First-principles data

compound  symmetry  theory  remark  ω_max(Γ) [cm⁻¹]
Mg₂FeO₄  Cmmm, #65  r²SCAN+U  without LO-TO splitting  628
C₁₀H₁₄N₈NiO₂  C2/m, #12  r²SCAN+rVV10  has imaginary modes; without LO-TO splitting  3168
CuPdP₂O₇  C2/c, #15  DFT (r2SCAN)  without LO-TO splitting  1192
ScTaNbO6  P42nm  DFT (r2SCAN)  without LO-TO splitting  818
Ag₂MnSiS₄  I4̄2m, #121  DFT (r2SCAN)  without LO-TO splitting  496
ordered Hf₀.₅Zr₀.₅O₂  P4/nbm, #125  DFT (r2SCAN)  has imaginary modes; without LO-TO splitting  721
Sr3SnS4  Pmm2  r²SCAN+rVV10  without LO-TO splitting  256
ordered Mg₀.₇₅Zn₀.₂₅O  R3̄m, #166  DFT (r2SCAN)  without LO-TO splitting  670
Mn3Ga2O8  C2/m  r²SCAN+U  without LO-TO splitting  767
SrCaCuF₆  P3̄1c, #163  DFT (r2SCAN)  has imaginary modes; without LO-TO splitting  493
Sr₂ZnSbP  Cmc2₁, #36  r²SCAN+rVV10  without LO-TO splitting  314
Rh2Te2IBr  Cm  r²SCAN+rVV10  without LO-TO splitting  234